First-principles data

[PBEsol] Co2AgSn4 [R-3m]: frequency of the lowest Γ-point optical mode (negative values denote imaginary frequencies) = 77.37 cm-1
[r2SCAN] AuPd4 [R-3m]: electronic DOS in a window of about ±0.2 eV centered on the Fermi energy = 1.672 states/eV per atom, energy relative to the I4/mmm phase = 12.13 meV per atom
[MACE-MPA-0+D3(BJ) (machine-learned potential)] VHf2Pt2S10 [P-3m1]: bulk modulus B = 45 GPa
[PET-MAD-S 1.6 (machine-learned potential)] BaPbSeTe [R3m] (remark: without LO-TO splitting): maximum zone-center phonon frequency (no LO-TO splitting) = 123 cm-1
[HSE06+D3] CO2 [Pnma]: average electron effective mass = 0.73 mₑ
[HISS+SOC] UCd2O5 [C2/c]: theoretical band gap = 4.6 eV
[optB86b-vdW] Zr2B3 [Cmcm]: theoretical band gap = 0.0 eV
[r2SCAN] HfCrAl6 [P4/mmm], spins 120° spiral (remark: doubtful): mean atomic volume = 16 Å³/atom
[PBEsol] Y3AlTe6 [R-3] (remark: doubtful: the gap is so narrow that the bands may be inverted): directionally averaged hole effective mass (harmonic mean) = 0.215 mₑ
[r2SCAN] SrSe4 [C2/c]: directionally averaged hole effective mass (harmonic mean) = 0.574 mₑ
[r2SCAN+D3(BJ)] As2Se3 [C2/m], at 4.5 GPa: directionally averaged hole effective mass (harmonic mean) = 0.216 mₑ
[PET-OMAD-S (machine-learned potential)] HgTe [P63/mmc] (remark: doubtful: it relaxed to a cell whose proportions differ from the given one's by over 8%): E_f = 0.0 eV/atom [observed: HgTe (cubic, F-43m): formation enthalpy = -32.2 kJ/mol (298 K)]
[PBEsol] Rb2NiPbO4 [P2/m]: E_f = -1.0 eV/atom
[r2SCAN] CdMnSi [P4/nmm] (remark: not the ground state): second-order elastic constant C13 = 50.24 GPa, second-order elastic constant C33 = 167.0 GPa, second-order elastic constant C44 = 30.52 GPa, largest atomic spin magnetic moment = 3.362 μ_B, νH = 0.281, longitudinal sound velocity vl (polycrystalline) = 4.432 km/s
[r2SCAN] Sc2InSe [R3m], on the lattice of Sc2InS: theoretical band gap = 0.0 eV
[LDA] RbTlCu2F6 [I422], at 4 GPa: electronic DOS in a window of about ±0.2 eV centered on the Fermi energy = 0.312 states/eV per atom